At the RPBE//r2SCAN+rVV10 level, the reaction PH3(g) → PH2* + H* (dissociative adsorption) at neighbouring atoms of two dimers in one row (bare Si and bare Si) on otherwise H-covered Si(001)-2×1 (2.36 nm² cell) (remark: not checked against measurements) shows an E_ads of the unreacted molecule (negative = bound) of -0.62 eV and a product energy referenced to the separated reactants of -2.15 eV.

According to r2SCAN+rVV10, the reaction O-SiH2(NEt2)* + H → O-SiH(NEt2)* + H2 (hydrogen abstraction by a radical; following O-H* + SiH2(NEt2)2 → O-SiH2(NEt2)* + HNEt2; the grafted Si is bonded to one O of the surface) on α-cristobalite SiO2(101) with 4.9 Q3 silanols (single Si-OH) per nm² (1.63 nm² surface cell) (remark: not checked against measurements) has an E_ads of the unreacted molecule (negative = bound) of -0.07 eV, an energy change on going from the separated reactants to the separated products of -0.62 eV, an E(adsorbed products) − E(separated reactants), before desorption of -0.67 eV and a desorption energy E_des (gaseous product) of 0.05 eV.